Formula, Symmetry, Case, Method, Remark, Result
rock-salt CaO, No. 225, "uniaxial strain ∥ [110]: +3%, transverse dimensions constant", PBEsol, -, softest optical mode frequency at q = 0 (negative if unstable) 237.9 cm⁻¹
ZnCd₂Al₃Bi₃S₃, No. 8, -, SevenNet-0 (machine-learned potential), -, formation energy per atom -0.33 eV per atom
TaZrC, No. 157, -, SevenNet-0 (machine-learned potential), -, compression modulus 213 GPa
Ti₂CSi, No. 26, -, HSE06, -, formation energy per atom -0.55 eV per atom
SnPtS3Se, Cm, -, TM, doubtful: it includes the strain energy of another functional's geometry, formation energy per atom -0.46 eV per atom
GeTe₃, No. 123, -, LDA, without LO-TO splitting, highest-frequency Γ mode without LO–TO splitting 166 cm⁻¹
L12 TaAl₃, -, -, r2SCAN+rVV10, -, "near-Fermi-level density of states (DOS, window half-width ≈ 0.2 eV) 0.498 states/eV per atom; mean magnitude of the group velocity on the Fermi surface 6.067 10⁵ m/s; unscreened plasma energy averaged over polarisation directions 6.320 eV; (ρλ)_avg over directions 8.775 10⁻¹⁶ Ω m²"
MgCdHgS₃, No. 8, -, PBEsol, -, reciprocal of the direction-averaged inverse hole effective mass 0.339 m₀; G_Hill 16.99 GPa; Hill-averaged Young's modulus 46.54 GPa; Hill-averaged Poisson ratio 0.369; longitudinal acoustic velocity (polycrystalline average) 4.063 km/s
Mo₄Sn₃PbO₁₆, No. 146, -, LDA, doubtful: it includes the strain energy of another functional's geometry, MoSnO₄–MoPbO₄ mixing energy (P213 endmembers as reference) -0.761 meV/atom
CsKRb2Mg4Sb4, I4mm, -, HSE06, doubtful: it includes the strain energy of another functional's geometry, CsRbMg₂Sb₂–KRbMg₂Sb₂ mixing energy (P4mm endmembers as reference) 1.636 meV/atom
NaGeCl₃, No. 161, +0.75% equibiaxial strain in (0001), r2SCAN+D3(BJ)-ATM, -, softest optical mode frequency at q = 0 (negative if unstable) 37.18 cm⁻¹; ε_∞ (isotropic average) 2.841; mean long-wavelength refractive index 1.685; birefringence (n_e − n_o) -0.029
TaNb2S2Se4, P3m1, -, rVV10, -, formation energy per atom -0.88 eV per atom
Cs₂PtP₂, No. 63, -, r2SCAN, -, formation energy per atom -0.69 eV per atom
Ti₃S₂Se₄, No. 164, -, HSE06+D3(BJ), -, softest optical mode frequency at q = 0 (negative if unstable) 34.54 cm⁻¹
ZrRuBr6, P31m, -, LDA, -, CBM effective mass 1.41 m₀
NaK₃S₂, No. 115, -, AM05, -, calculated electronic band gap 2.41 eV
GaAl3N4, R3m, at 12 GPa, r2SCAN, -, atomic volume 10.1 A^3/atom
RbGeP, No. 160, -, WC, -, calculated minimum direct energy gap 0.713 eV
CaB₂SiO₆, No. 148, -, TM, -, formation energy per atom -2.76 eV per atom
Nb₂NiSi₂, No. 127, -, PET-OMat-S (machine-learned potential), -, formation energy per atom -0.54 eV per atom
zincite (ZnO), -, [0001]–[11-20] shear strain: +4.5%, Tersoff (force field), -, energy relative to the unstrained structure 3.051 meV/atom; shear stress τ 1.711 GPa
Mg2Al2Se5, P-3m1, -, PET-MAD-S 1.6+D3(BJ) (machine-learned potential), -, formation energy per atom -1.22 eV per atom
ScAu₂Sb, No. 123, -, HSE06, -, calculated electronic band gap 0.00 eV
RbBaHgBi, F-43m, -, PBEsol, -, softest optical mode frequency at q = 0 (negative if unstable) 36.03 cm⁻¹; birefringence (n_e − n_o) 0.000
Sr₂TaNO₃, No. 63, -2.4% equibiaxial strain in (010), HSE06, -, calculated electronic band gap 1.84 eV
Ca₂ZnCd₃Ga₂Al₂, No. 5, -, r2SCAN+D3(BJ)-ATM, doubtful: it includes the strain energy of another functional's geometry, formation energy per atom -0.31 eV per atom
SnGeSi₆, No. 8, -, MACE-MPA-0 (machine-learned potential), without LO-TO splitting, highest-frequency Γ mode without LO–TO splitting 410 cm⁻¹
In2H2I3Br, Fmm2, -, BLYP, doubtful: it includes the strain energy of another functional's geometry, formation energy per atom -0.33 eV per atom
BaNi₂Si, No. 59, -, SevenNet-l3i5 (machine-learned potential), -, softest optical mode frequency at q = 0 (negative if unstable) 49.14 cm⁻¹
InScAl₃N₅, No. 160, uniaxial [0001] strain of +2.4%, r2SCAN, -, softest optical mode frequency at q = 0 (negative if unstable) 73.41 cm⁻¹; ε_∞ (isotropic average) 5.315; mean long-wavelength refractive index 2.305
HfSnO₄, No. 65, -, HSE06, doubtful: it includes the strain energy of another functional's geometry, formation energy per atom -2.73 eV per atom
TaNbCo6Al4, I4/mmm, -1.5% biaxial strain in the (001) plane, MACE-MPA-0 (machine-learned potential), -, energy relative to the unstrained structure 4.949 meV/atom; average of the two in-plane principal stresses (tension taken as positive) -4.259 GPa